Be5Fe [F-43m], +3% uniaxial strain along [001] / PBEsol+DMFT / maximum PM-phase persistent d-shell moment: 0.859 μ_B / instantaneous d-shell moment (maximum over sites): 1.779 μ_B / mass enhancement factor: 1.877
Al3 Ir2 Ru1 Sc3 [#189] / PBEsol+DMFT / maximum PM-phase persistent d-shell moment: 0.064 μ_B / instantaneous d-shell moment (maximum over sites): 1.404 μ_B / mass enhancement factor: 1.017
Mo1 Ni7 [#225] / PBEsol+DMFT / maximum PM-phase persistent d-shell moment: 0.432 μ_B / instantaneous d-shell moment (maximum over sites): 1.802 μ_B / mass enhancement factor: 1.831
Ag1 Al1 Ni1 Ta1 [#216] / PBEsol+DMFT / maximum PM-phase persistent d-shell moment: 0.054 μ_B / instantaneous d-shell moment (maximum over sites): 1.045 μ_B / mass enhancement factor: 1.122
Fe1 Mg1 Mn1 V1 [#131] / PBEsol+DMFT / maximum PM-phase persistent d-shell moment: 2.785 μ_B / instantaneous d-shell moment (maximum over sites): 3.133 μ_B
C14H16Cu2N8S4 [#2] / PBEsol+DMFT / maximum PM-phase persistent d-shell moment: 0.112 μ_B / instantaneous d-shell moment (maximum over sites): 0.434 μ_B
Nb1 Ru3 V1 W1 [#99], with the lattice vectors of TaNbWRu3 / PBEsol+DMFT / maximum PM-phase persistent d-shell moment: 0.200 μ_B / instantaneous d-shell moment (maximum over sites): 1.805 μ_B / mass enhancement factor: 1.168
Ba1 O6 P1 Rh1 [#163] / PBEsol+DMFT / maximum PM-phase persistent d-shell moment: 1.277 μ_B / instantaneous d-shell moment (maximum over sites): 1.809 μ_B